optB88-vdW//rev-vdW-DF2 predicts that the dissociation of adsorbed MoF6 into adsorbed MoF5 and F on B-precovered Mo(110) (23.2 B atoms per nm²) (slab cell with a surface area of 1.12 nm²) (remark: the same calculation in rev-vdW-DF2 missed its lab check on clean surfaces' barriers; only an estimate, as no saddle converged; the clean surface's value is doubtful) has an energy of the transition state less that on the clean surface, both relative to the gas of 1.41 eV.

PBE0-D3(BJ) predicts that the gas-phase reaction W(NtBu)2(OH)2 → W(NtBu)2(OH) + OH (remark: not checked against measurements) has a bond dissociation enthalpy at 298 K of 461.8 kJ/mol and a reaction entropy at 298 K and 1 bar of 177 J/(mol K).

DFT-r2SCAN gives C(O)-Vac(O) in monoclinic HfO2 (q = -2, 4-fold coordinated O site, host O–Hf bond lengths 2.14–2.25 Å) (remark: such values missed their lab check, which had only other elements; the frozen core may make Hf's shifts 10 to 20% too large) an initial-state Hf 4f binding-energy shift from the perfect crystal (one atom 1.7 Å from the defect's centre) of -1.31 eV, an initial-state Hf 4f binding-energy shift from the perfect crystal (one atom 1.8 Å from the defect's centre) of -1.50 eV, an initial-state Hf 4f binding-energy shift from the perfect crystal (one atom 2.8 Å from the defect's centre) of -0.69 eV, an initial-state Hf 4f binding-energy shift from the perfect crystal (one atom 2.9 Å from the defect's centre) of -1.06 eV, an initial-state Hf 4f binding-energy shift from the perfect crystal (one atom 3.2 Å from the defect's centre, the lower in value of 2 sorts there) of -0.92 eV and an initial-state Hf 4f binding-energy shift from the perfect crystal (one atom 3.2 Å from the defect's centre, the higher in value of 2 sorts there) of -0.48 eV.

r2SCAN+rVV10 predicts that a surface O atom (bonded to Al, and to Ta of the adsorbate; 0.5 Å above the adsorbate-free surface's top heavy atom) beside intact adsorbed TaCl5 on amorphous Al2O3 with 7.2 F per nm² (coverage 0.90 per nm²) (remark: one small patch, and a learned potential made the glass; the surface is metastable, as it has a lower form; a bond of the surface opens) has a bond length O-Al of 1.75 Å and a bond length O-Ta (to the adsorbate) of 1.86 Å.

binary-encounter-Bethe (BEB) theory on Hartree-Fock orbitals with an ωB97M-V threshold predicts that gaseous ZrCp2Cl (name: chlorobis(cyclopentadienyl)zirconium) (remark: not checked against measurements; Hartree-Fock's electronic state may differ from DFT's) has a total electron-impact ionization cross section at 50 eV of 27.7 Å², a total electron-impact ionization cross section at 70 eV of 29.0 Å², a total electron-impact ionization cross section at 100 eV of 28.1 Å², a total electron-impact ionization cross section at 200 eV of 22.1 Å², a total electron-impact ionization cross section at 500 eV of 12.9 Å² and a total electron-impact ionization cross section at 1000 eV of 7.78 Å².

transition-state theory on r2SCAN+rVV10 gives the reaction Ru(chd)(CO)3 → C9H7O3Ru* + H* (by C-H scission; Ru(chd)(CO)3 = tricarbonyl(1,3-cyclohexadiene)ruthenium) at a full inhibitor layer of ethanol (bound by EtOH → C2H5O* + ½ H2; 5.7 per nm²) on clean ruthenium (0001) surface (cell footprint 1.57 nm², gas pressure set to 10 Pa) (remark: not checked against measurements; an unconfirmed saddle; no path to this product was searched; the inhibitors move aside, over an unknown barrier; with estimated vibrations) a log10 of the net rate per site in s⁻¹, ignoring competing reactions (150 °C) of -18.2, a log10 of the net rate per site in s⁻¹, ignoring competing reactions (250 °C) of -15.5 and a log10 of the net rate per site in s⁻¹, ignoring competing reactions (350 °C) of -13.6.

DFT-r2SCAN gives an O atom (bonded to 3 In; 3.70 Å from the defect) at an O vacancy (charge 0; the missing O was bonded to 2 In and 1 Zn; nearest metals In at 1.7 Å, Zn at 1.8 Å, In at 1.9 Å, In at 3.3 Å and Zn at 3.3 Å) in amorphous indium gallium zinc oxide with an atomic ratio of In:Ga:Zn = 3:1:1 (remark: not checked against measurements; a learned potential made the glass; it may ionize in a larger cell; includes a lasting rearrangement of the glass; with the core hole its sign may differ) an initial-state O 1s binding-energy shift (relative to its element's mean in the defect-free film) of -0.32 eV and an initial-state O 1s binding-energy shift (relative to the same atom without the defect) of 0.21 eV.

DD-PBE0 + transition-state theory with r2SCAN prefactors gives H at an interstitial site in low-density amorphous InGaZnO4, ρ = 5.53 g cm⁻³ (remark: a learned potential made the glass; the activation energy is too high, to judge by measurements) a standard deviation over samples of the activation energy of the defect's diffusivity (charge +1, 100 to 400 °C) of 0.12 eV.

r2SCAN+rVV10 predicts that ZrO2, tetragonal, S.G. P42/nmc, 6.25% of cation sites occupied by Ce (epitaxially strained to the (111) plane of the polar phase at -1% biaxial strain, in its own lowest-energy orientation, single Zr30Ce2O64 SQS) (remark: not checked against measurements) has a mean optical permittivity of 5.23.

optB88-vdW//r2SCAN+rVV10 gives (2,4-dimethylpentadienyl)(ethylcyclopentadienyl)ruthenium adsorbed on a full inhibitor layer of (dimethylamino)trimethylsilane (bound by SiMe3(NMe2) + H* → SiC3H9* + C2H7N; 2.8 per nm²) on amorphous SiO2 with 4.1 OH per nm² (1.45 nm² cell) (remark: not checked against measurements; one patch of a glass that a learned potential made; the slab has a lower form) a molecular adsorption energy (negative if bound) of -0.79 eV.

r2SCAN ΔSCF gives an O atom (of a hydroxyl; neighbours In at 2.17 Å (which has 6 O), In at 2.37 Å (6 O), In at 2.45 Å (5 O); H at 0.976 Å; 0.98 Å from the defect) at an O vacancy holding two H (charge +2; as one H on metal and a hydroxyl; the missing O was bonded to 4 In; nearest metals In at 2.0 Å, In at 2.3 Å, In at 2.4 Å, In at 3.0 Å and In at 3.7 Å) in In2O3 in the amorphous phase (remark: a learned potential made the glass; without the cell's charged background, about 0.2 eV higher per unit of positive charge) a core-level O 1s binding-energy shift (relative to its element's mean in the defect-free film) of 1.76 eV.

DFT-PBEsol predicts that the (321) twin boundary in rutile TiO2 (remark: not checked against measurements; may depend on the cell's size; a lower structure may exist; the cut leaves faces that lie above the crystal's plain ones; the boundary is a wide layer) has a work of separation of 1.59 J/m².

DFT-r2SCAN gives the Ta-Cl pair (Ta on Cu's site and Cl on Cu's site) in Cu [Fm-3m] (108-site supercell, 2.48 Å apart, on lattice sites 2.53 Å apart, sharing 4 host neighbours) a shortest Cl-Cu distance of 2.54 Å and a displacement of Cl off the lattice site of 0.06 Å.

transition-state theory on ωB97M(2)//PBE0-D3(BJ) gives the gas-phase reaction Ti(NHtBu)(OMe)3 → Ti(NH2)(OMe)3 + Me2C=CH2 (remark: not checked against measurements) a log10 of the high-pressure rate constant in s⁻¹ (200 °C) of -18.7, a log10 of the high-pressure rate constant in s⁻¹ (300 °C) of -13.0 and a log10 of the high-pressure rate constant in s⁻¹ (400 °C) of -9.1.

transition-state theory with Eckart tunneling on ωB97M-V//ωB97X-D3(BJ) predicts that the protolytic elimination of HCl from MoCl4 + HI to form MoCl3I in the gas phase (remark: this method missed its lab check on rates) has a log10 of the rate constant in cm³ molecule⁻¹ s⁻¹ (100 °C, high-pressure limit) of -21.3, a log10 of the rate constant in cm³ molecule⁻¹ s⁻¹ (200 °C, high-pressure limit) of -19.4, a log10 of the rate constant in cm³ molecule⁻¹ s⁻¹ (300 °C, high-pressure limit) of -18.2 and a log10 of the rate constant in cm³ molecule⁻¹ s⁻¹ (400 °C, high-pressure limit) of -17.3.

DFT (LDA) gives La-doped anatase TiO2 with 1 La on the Ti sublattice and 1 H at interstitial sites per 8 f.u. (most stable arrangement identified, P1 cell fully relaxed at 0 GPa) (remark: not checked against measurements) a calculated band gap of 2.46 eV.

DFT-PBEsol predicts that polar orthorhombic Hf0.5Zr0.5O2 (space group 29) with a cation-site Ce fraction of 25% (fully relaxed (zero stress), one Hf12Zr12Ce8O64 SQS realization, single ferroelectric domain, Voigt axes 1 ∥ long lattice vector and 3 ∥ P counted from fluorite) (remark: not checked against measurements) has a piezoelectric constant d31 of 0.5 pm/V, a piezoelectric constant d32 of -1.7 pm/V, a piezoelectric constant d15 of -0.2 pm/V and a piezoelectric constant d24 of 11.0 pm/V.

r2SCAN+rVV10 gives an F atom (bonded to Mo; F-Mo 1.83 Å; one of 2 alike) of intact adsorbed MoF6 on adsorbate-free Co(0001) (coverage 1.19 × 10¹⁴ cm⁻²) (remark: at best metastable, as a reacted form is lower) a height above the adsorbate-free surface's top heavy atom of 4.2 Å.

DFT-HSE06 gives a Cu(Si) center in sinoite (Si2N2O) (charge -1, spin 1, about C1 symmetry, nucleus: Si with 1 O at 1.64 Å and 3 N at 1.69 to 1.74 Å, 3.08 Å from the atom with the most spin) (remark: the isotropic part lacks core polarization) an isotropic ²⁹Si hyperfine coupling a of -2.81 MHz and an axial ²⁹Si hyperfine coupling b (A∥ = a + 2b) of -0.95 MHz.

r2SCAN on HSE06 geometries gives a Vac(In) center in InP (charge -1, spin 1, about C2v symmetry, nucleus: In with 4 P at 2.56 Å, 4.8 Å from the atom with the most spin, mean of 6 alike) (remark: a lower, rearranged state exists; the ground state is unsure) a net spin on the atom (in its Voronoi cell) of -0.001 electrons.

DFT-r2SCAN gives slip by 1/6[11-2] on (111) in C [Fd-3m] (in the glide set) a slip vector length of 1.453 Å.

r2SCAN+rVV10 predicts that one adsorbed Cu atom on an Mg(0001) substrate has a distance to the nearest Mg atom (at the easiest hop's saddle) of 2.47 Å, a height above the clean surface's outermost atom (at the easiest hop's saddle) of 1.52 Å and a magnitude of its Hirshfeld spin moment (at the easiest hop's saddle) of 0.00 μB.

r2SCAN+rVV10 predicts that a neutral As atom on Si's site in bromine-passivated silicon (001) surface with 2×1 periodicity (in-plane supercell area 2.36 nm²) has a mean length of the As atom's bonds to the host (in the sixth atomic layer) of 2.42 Å, a mean length of the As atom's bonds to the host (in the ninth atomic layer) of 2.42 Å and a mean length of the As atom's bonds to the host (in the top atomic layer, without that site's Br) of 2.43 Å.

HSE06 on r2SCAN geometries predicts that O on N's site at the threading mixed (a+c) dislocation in GaN [P63mc] (Burgers vector 1/3⟨11-23⟩, line along [0001], glide plane (1-100), lowest core structure found, one defect per 10.4 Å of line) (remark: the same calculation in r2SCAN missed its lab check in Si; may not be converged with the cell's size; the clean core glided as it trapped holes) has a binding energy to the dislocation (positive if they attract, Fermi level 1 eV above the valence band) of 1.36 eV and a binding energy to the dislocation (positive if they attract, Fermi level 2.79 eV above the valence band) of 2.22 eV.

optB88-vdW//rev-vdW-DF2 predicts that the elementary step CH3I* + * → CH3* + I* on Ni(111) (remark: not checked against measurements) has a reaction energy (each species adsorbed separately) of -1.39 eV.

r2SCAN-D4//ωB97X-D3(BJ) gives the gas-phase dissociative ionization e⁻ + Ir(MeCp)(CO)2 → Ir(MeCp)(CO) + CO⁺ + 2 e⁻ (remark: not checked against measurements; a ground state's spin is unsure) a thermochemical threshold energy at 0 K of 16.92 eV.

CCSD(T)//ωB97X-D3(BJ) gives the gas-phase dissociation AsH2Cl → AsHCl + H (remark: not checked against measurements) a bond dissociation energy at 0 K of 2.95 eV.

ωB97X-D3(BJ) gives gaseous SeHCl⁻ (doublet, anion of: chlorohydridoselenium) a harmonic wavenumber (mode 1 of 3 in ascending order) of 182 cm-1, a harmonic wavenumber (mode 2 of 3 in ascending order) of 387 cm-1 and a harmonic wavenumber (mode 3 of 3 in ascending order) of 2492 cm-1.

LAK on r2SCAN geometries gives an O atom (bonded to 1 In and 3 Zn; 3.07 Å from the defect) at an O vacancy holding one H (charge +1; as H on metal; the missing O was bonded to 1 In and 3 Zn; nearest metals Zn at 1.7 Å, In at 2.1 Å, Zn at 2.2 Å, Zn at 2.5 Å and Zn at 3.1 Å) in In-Zn-O in the amorphous phase (In:Zn at. ratio 1:3) (remark: such values missed their lab check; a learned potential made the glass) a quadrupole coupling C_Q of ¹⁷O of 1.75 MHz.

ωB97M-V//r2SCAN+rVV10 gives the reaction Al(CH3)* + 2 F* → Al vacancy + AlF2(CH3)(g) at a top Al atom (originally bonded to 5 F) on glassy AlF3 (1.39 nm² slab cell) (remark: not checked against measurements; one site of one small amorphous model) a desorption energy of the etch product of 4.03 eV.

r2SCAN-D4//ωB97X-D3(BJ) predicts that the gas-phase protolysis WOCl4 + (CH3)2NNH2 → WO(CH3N(CH3)NH)Cl3 + HCl (remark: the same calculation in ωB97M-V missed its lab check on activation energies; the saddle lies below the separated products) has an activation enthalpy at 298 K (from separated reactants, singlet path) of -33.7 kJ/mol.

DD-PBE0 on r2SCAN+rVV10 geometries predicts that perovskite CaTiO3 with 4 La for Ca and 4 Al for Ti in 8 formula units (one quasi-random cell, stress-free, space group P1) (remark: not checked against measurements) has a calculated band gap of 4.19 eV.